Calculated properties

rhombohedral CdZn4S4Te (R3m, #160), Ga at the Zn position (Ga(Zn)) (site 3 of 4), 25% Ga doping / DFT (PBE) / computed electronic gap between occupied and empty levels 0.000 eV
Heusler MnFe2Si(1 1 0) slab, 7.8 Å thick film / DFT (LDA) (remark: doubtful) / WF 5.1 eV
orthorhombic Sc3Cd2AgSn3 (Amm2, #38) / DFT (PBEsol) / energy of mixing ΔE_mix (reference states: ScAgSn and ScCdSn, both in space group P-62m) 3.760 meV atom⁻¹
hexagonal TiC (titanium carbide) (P63/mmc, #194), N at the C position (N(C)), 1 in every 16 substituted / DFT (PBE) (remark: doubtful) / substitution energy -2.4 eV
cubic Si7Ge (P-43m, #215), Sb at the Ge position (Sb(Ge)), 1 in every 4 substituted / DFT (r2SCAN) (remark: doubtful) / net spin magnetic moment per cell 0.272 μ_B / largest on-site spin moment 0.006 μ_B
tetragonal Bi2NbVO8 (I-4m2, #119) / DFT (r2SCAN) / volume 15 Å³/atom
SiSSe (P3m1), sheet, 3 layers / PBE+D3(BJ) / cleavage energy 0.4 J/m²
rock-salt rubidium chloride(0 0 1) slab, 6.5 Å thick film / DFT (PBEsol) / surface energy 0.1 J/m²